Calculated properties

| formula | functional | remark | electronic thermal conductivity by Wiedemann Franz at 300 K [W/(m K)] | Debye mean of the sound speeds [km/s] | highest sound speed in any direction [km/s] | lowest sound speed in any direction [km/s] | acoustic impedance of a polycrystal [MRayl] | least lattice thermal conductivity at 300 K by Cahill's model [W/(m K)] |
|---|---|---|---|---|---|---|---|---|
| tetragonal HfH₂ | r2SCAN meta-GGA | metallic, and in good metals electrons carry most of the heat | 55.00 | 1.61 | 4.64 | 0.48 | 46.5 | 0.83 |